compound, symmetry, case, theory, result
trirutile-type MgTa2O6, -, electron transport, HSE06+SOC, highest power factor over relaxation time (300 K) 16 ×10¹⁰ W/(m K² s); highest power factor over relaxation time (600 K) 30 ×10¹⁰ W/(m K² s); highest power factor over relaxation time (900 K) 39 ×10¹⁰ W/(m K² s)
BaYGaS4, "P21/m, monoclinic", electron transport, r²SCAN+SOC, Seebeck coefficient at 600 K (doping 1e+18 per cm³) -530 μV/K; Seebeck coefficient at 600 K (doping 1e+19 per cm³) -334 μV/K; Seebeck coefficient at 600 K (doping 1e+20 per cm³) -152 μV/K; Seebeck coefficient at 600 K (doping 1e+21 per cm³) -38 μV/K
C4H8N2O6U, "C2/c, monoclinic", -, r²SCAN and r²SCAN+rVV10, electronic permittivity 3.16; ionic permittivity 2.79; refractive index 1.78; birefringence 0.344; reflectance below the gap 0.079; electronic polarisability 20.4 Å³ per formula unit
Ag2FeF5, "Immm, orthorhombic", -, HSE, electronic permittivity 2.82; refractive index 1.68; birefringence 0.026; reflectance below the gap 0.064; electronic polarisability 9.92 Å³ per formula unit